Calculated properties

formula & space group & case & method & electron affinity (EA) [eV] \\
\hline
BaSiTe3(100) slab & P-1, triclinic & 11.3 Å thick film & PBEsol+D3(BJ) & 3.5 \\